r²SCAN+rVV10 run on porous carbon-doped oxide (SiCOH) with a methyl-to-silicon ratio of 2:3 (Si27C18O45H54 supercell), reaction Si-O + HCl → Si-Cl + H-O of one molecule with one Si-O bond, at the TS geometry for scission of a representative 1.62 Å bond in a 150° Si–O–Si linkage, attacked Si attached to 3 O and 1 C, leaving-group O to 2 Si (remark: the glass is a bond-switching model) finished: attacked-Si Bader charge = 3.04 e, QTAIM charge of the leaving O atom = -1.52 e, net atomic charge of the molecule's Cl from Bader analysis = -0.73 e, net atomic charge of the transferred H from Bader analysis = 0.66 e
r²SCAN+rVV10 run on a-SiCN:H (39 at.% H, Si36N22C28H54), reaction Si-H + CH3OH → Si-OCH3 + H2 of one molecule with one Si-H bond, at one 1.49 Å bond picked for a low transition state, with the attacked Si bonded to 1 H, 2 N and 1 C, and the leaving H to 1 Si, in the product (remark: the glass is a bond-switching model) finished: attacked-Si Bader charge = 3.02 e, net atomic charge of the molecule's O from Bader analysis = -1.41 e